Simulation summary

Formula, Space group, System, Method, Result
Na3SBr, Pm-3m, "gap: HSE06, wavelength: 589, thickness: 500", r2SCAN, calculated Kane energy at the minimum direct band gap 5.11 eV
alpha-ThCl4, -, -, r²SCAN+rVV10, calculated Kane energy at the minimum direct band gap 0.00 eV
potassium silver sulfide (KAg3S2), Fd-3m, -, r2SCAN, calculated Kane energy at the minimum direct band gap 0.00 eV
lithium copper niobium sulfide (Li2CuNbS4), P-42m, -, r2SCAN, calculated Kane energy at the minimum direct band gap 0.38 eV
lithium magnesium gallium phosphide (LiMg4GaP4), C2/m, "gap: HSE06, wavelength: 589, thickness: 500", r2SCAN, calculated Kane energy at the minimum direct band gap 0.23 eV
K2HgF2, I4/mmm, -, r²SCAN+rVV10, calculated Kane energy at the minimum direct band gap 3.30 eV
AsSeI, P3m1, -, r²SCAN+rVV10, calculated Kane energy at the minimum direct band gap 2.22 eV
2H-WS2, P6_3/mmc, -, r²SCAN+D4, calculated Kane energy at the minimum direct band gap 4.00 eV; calculated absorption onset offset E_onset − Eg 0.71 eV
chalcopyrite LiInTe2, I-42d, -, r²SCAN+rVV10, calculated Kane energy at the minimum direct band gap 2.78 eV; calculated absorption onset offset E_onset − Eg 0.09 eV
tin oxide (Sn3O4), P2_1/c, -, r²SCAN+rVV10, calculated Kane energy at the minimum direct band gap 0.00 eV
KBaGeP2, Fmmm, "gap: HSE06, wavelength: 589, thickness: 50", r2SCAN, calculated Kane energy at the minimum direct band gap 0.22 eV
LiGe2N3, Imm2, -, r²SCAN+rVV10, calculated Kane energy at the minimum direct band gap 1.41 eV
Ga3Si2HSe3, P-3m1, -, r²SCAN+rVV10, calculated Kane energy at the minimum direct band gap 1.94 eV; calculated absorption onset offset E_onset − Eg 0.55 eV
T2-MgAl2C2, P-3m1, "gap: HSE06, wavelength: 589, thickness: 500", r2SCAN, calculated Kane energy at the minimum direct band gap 3.24 eV
NaIBr2, R-3m, -, r²SCAN+rVV10, calculated Kane energy at the minimum direct band gap 0.00 eV
K2BiH, Cmcm, -, r2SCAN, calculated Kane energy at the minimum direct band gap 1.66 eV; calculated absorption onset offset E_onset − Eg 0.04 eV
Sb16O23, P-42_1m, "gap: HSE06, wavelength: 589, thickness: 500", r2SCAN, calculated Kane energy at the minimum direct band gap 0.00 eV
magnesium gallium selenide (MgGa2Se4), P-3m1, -, r²SCAN+rVV10, calculated Kane energy at the minimum direct band gap 0.79 eV
barium hafnium nitride (BaHfN2), P4/nmm, -, r²SCAN+rVV10, calculated Kane energy at the minimum direct band gap 2.20 eV
NbBrCl3, C2/m, -, r²SCAN+rVV10, calculated Kane energy at the minimum direct band gap 0.03 eV
magnesium aluminum sulfide (MgAl2S4), R-3m, -, r²SCAN+rVV10, calculated Kane energy at the minimum direct band gap 0.62 eV
Ba3Ti3O6(BO3)2, P-62m, -, r2SCAN, calculated Kane energy at the minimum direct band gap 0.72 eV
Cs3AsO4, I-42m, "gap: HSE06, wavelength: 589, thickness: 500", r2SCAN, calculated Kane energy at the minimum direct band gap 0.07 eV
cesium gallium chloride (CsGaCl4), I4_1/a, "gap: HSE06, wavelength: 589, thickness: 500", r²SCAN+rVV10, calculated Kane energy at the minimum direct band gap 1.10 eV
lutetium cadmium indium selenide (LuCdInSe3), Cmcm, -, r²SCAN+rVV10, calculated Kane energy at the minimum direct band gap 0.98 eV; calculated absorption onset offset E_onset − Eg 0.18 eV
cesium tin oxide (Cs2Sn2O3), I4/mmm, "gap: G0W0, wavelength: 589, thickness: 500", r²SCAN+rVV10, calculated Kane energy at the minimum direct band gap 4.08 eV
Sr3SbAs, R-3, -, r2SCAN, calculated Kane energy at the minimum direct band gap 2.28 eV; calculated absorption onset offset E_onset − Eg 0.19 eV
UO2Br2, Cmmm, -, r²SCAN+D4, calculated Kane energy at the minimum direct band gap 0.00 eV
sodium tin arsenide (NaSnAs), P6_3mc, -, r²SCAN+rVV10, calculated Kane energy at the minimum direct band gap 3.05 eV; calculated absorption onset offset E_onset − Eg 0.75 eV
GaTeCl, P1, -, r²SCAN+D4, calculated Kane energy at the minimum direct band gap 0.65 eV
GeSbTe2I, P-3m1, -, r²SCAN+D4, calculated Kane energy at the minimum direct band gap 3.01 eV; calculated absorption onset offset E_onset − Eg 0.05 eV
calcium zinc nitride (Ca2ZnN2), I4/mmm, -, r²SCAN+rVV10, calculated Kane energy at the minimum direct band gap 0.00 eV